Calculated properties

1. fourth transition state in the aqueous cleavage of the Ge-O bond of GeCl(OH)2-OGeH3 (a cluster model of GeO2) by water, 3 further explicit waters, in pure water, associative path; at this point: Ge-O breaks: ωB97M-V/SMD//B3LYP-D4 Wiberg bond index of the Ge–O bond to the leaving group 0.12, IAO atomic charge at the Ge centre 1.60 e, IAO atomic charge on the departing O atom -0.84 e
2. the fourth transition state in the aqueous cleavage of the Ge-O bond of Ge(OH)3-OSi(OH)3 (a cluster model of SiGe's oxide) by water, 3 further explicit waters, in pure water, associative path; at this point: Ge-O breaks: ωB97M-V/SMD//B3LYP-D4 (remark: the vibrations don't confirm a saddle) Wiberg bond index of the Ge–O bond to the leaving group 0.13, IAO atomic charge at the Ge centre 1.78 e, IAO atomic charge on the departing O atom -0.90 e